Calculations on Fe$_6$NiRh (P4/mmm) with r²SCAN yield a magnetic moment of 2.37 μB per atom.
Calculations on Ag$_2$CrF$_6$ (P1) with r2SCAN+U yield a density of 4.94 g/cm³ and an energy above competing phases of 37 meV/atom.